Computed values

| compound | system | functional | remark | E$_{B}$(Ir 4f7/2) (E$_{F}$ = 0, calibrated to one experimental line) [eV] | Ir 4f7/2 BE shift from the substrate signal [eV] |
|---|---|---|---|---|---|
| bare Ir(111) | surface Ir atom (bonded to 9 Ir, and to N of the adsorbate; 0.2 Å above the adsorbate-free surface's top heavy atom; one of 2 alike) beside intact adsorbed Ti(NMe2)4, coverage 0.98 per nm² | RPBE ΔSCF on r2SCAN+rVV10 geometries | its lab check passed, but had no case like this | 60.68 | -0.13 |